First-principles data

At the DFT (r2SCAN) level, Ca4Bi2O (space group I4/mmm) shows a theoretical density of 5.33 g/cm^3, a formation energy ΔEcp relative to the most competing phases of -59 meV per atom and an E_coh of 3.98 eV per atom.
At the DFT (r2SCAN) level, Ac₂PuO₆ (space group No. 58) (remark: the magnetic order is undecided) shows a magnetic moment of 0.22 Bohr magnetons per atom.